DFT (PBEsol) gives the (010) Ta2O5 surface [Pmmn, no. 59] (13.1 Å film) (remark: doubtful: it includes the strain energy of another functional's geometry) a surface energy γ of 0.85 J/m^2.
DFT (PBEsol) predicts that the (110) L10 PtFe surface (7.6 Å film) has a surface energy γ of 2.57 J/m^2.
MACE-MPA-0+D3(BJ) (machine-learned potential) predicts that the (0001) β-Si3N4 surface (5.9 Å film) has a surface energy γ of 3.00 J/m^2. When Si3N4 (phase not stated) is measured, the mean surface energy is 1.8 J/m² (clean powder).
DFT-LDA gives the (110) surface of α-WB [I41/amd] (5.5 Å film) a surface energy γ of 3.10 J/m^2.
DFT (PBEsol) predicts that the (100) BiInO3 surface [Pnma, no. 62] (6.1 Å film) (remark: doubtful: it includes the strain energy of another functional's geometry) has a surface energy γ of 0.80 J/m^2.
DFT (PBE) gives the (010) ordered Zr0.5Ti0.5Ge surface [Amm2, no. 38] (7.7 Å film) a surface energy γ of 1.49 J/m^2.
PET-OMAD-S+D3(BJ) (machine-learned potential) gives the (11-20) Ga2AlP3 surface [P3m1, no. 156] (7.8 Å film) a surface energy γ of 1.22 J/m^2.
DFT (PBE) gives the (11-20) RuNi surface [R-3m, no. 166] (6.6 Å film) a surface energy γ of 2.50 J/m^2.
MACE-MPA-0 (machine-learned potential) predicts that the (100) WGeSi surface [I4mm, no. 107] (8.1 Å film) has a surface energy γ of 2.26 J/m^2.
DFT (PBEsol) predicts that the (0001) surface of rhombohedral Bi [R-3m] (3.9 Å film) has a surface energy γ of 0.24 J/m^2. In experiments on Bi (phase not stated), the mean surface energy is 0.501 J/m² (509 to 518 K).
PET-MAD-S 1.6 (machine-learned potential) predicts that the (001) WMo2 surface [Fmmm, no. 69] (13.3 Å film) has a surface energy γ of 2.98 J/m^2.
PET-OMAD-S (machine-learned potential) predicts that the (100) surface of SrGa4 [I4/mmm] (6.6 Å film) has a surface energy γ of 0.68 J/m^2.